Simulation summary

HSE06 gives MgScNO in Pbcm (at p = 1.5 GPa) a conduction-band effective mass of 0.63 m_e.
HSE06 gives PtSSe in P63mc a conduction-band effective mass of 0.26 m_e.
r2SCAN predicts that Na2InBiI6 in R3 (+0.5% biaxial strain in the (0001) plane) (remark: doubtful) has a conduction-band effective mass of 0.65 m_e.
BEEF-vdW predicts that GaAlSe3 in Cmc21 (+2% uniaxial strain along [001]) (remark: doubtful: it relaxed to a cell whose proportions differ from the given one's by over 8%) has a conduction-band effective mass of 0.20 m_e.
vdW-DF3-opt1 gives NaCu2VTe4 in P-42m a conduction-band effective mass of 1.95 m_e.
WC gives Cd3STe2 in Imm2 (-1% equibiaxial strain in (001)) a conduction-band effective mass of 0.07 m_e.
r²SCAN+D3(BJ) predicts that C6H4Br2O2Se in Pc (at 1 GPa) (remark: doubtful) has a conduction-band effective mass of 1.04 m_e.
HSE06 gives LiBi4Nb3O14 in C2/c (shear strain of +3% between the [001] and [010] directions) a conduction-band effective mass of 1.21 m_e.
optPBE-vdW predicts that BrI in Cmcm (-3% equibiaxial strain in (001)) (remark: doubtful: it relaxed to a cell whose proportions differ from the given one's by over 8%) has a conduction-band effective mass of 1.04 m_e.
GLLB-SC gives hexagonal LiO in P63/mmc (-0.75% uniaxial strain along [1-100]) a conduction-band effective mass of 0.99 m_e.
TASK predicts that Na2MgSiS4 in I-42m (constrained to the Na2MgGeS4 lattice) has a conduction-band effective mass of 0.68 m_e.
r²SCAN+D3(BJ) predicts that CO in Pnma (at 0.5 GPa) has a conduction-band effective mass of 1.24 m_e.